formula	symmetry	case	method	ionisation energy [eV]
Ag4TiS4	I-42m, No. 121	(100) slab, film thickness 11.8 Å	HSE03	6.07
GeS	-	sheet	hybrid DFT (HSE06)	4.60
CsScF4	I-4m2	(100) surface, 8.1 Å film	optB88-vdW	8.28
RbAuBr3	C2/m, No. 12	(010) slab, film thickness 11.2 Å	DFT (PBE)	6.34
w-BN	P6_3mc, No. 186	(11-20) slab, film thickness 12.8 Å	HSE06@PBE	7.55
Sb4Se3S3	Pmn21	sheet, 2 layers	PBE+D3(BJ)	5.18
diamond-cubic Ge	Fd-3m, No. 227	(001) slab, H-capped slab of thickness 5.7 Å	DFT (PBE)	5.09
Mg2ZnO3	Immm, No. 71	(010) slab, film thickness 8.5 Å	DFT (LDA)	5.31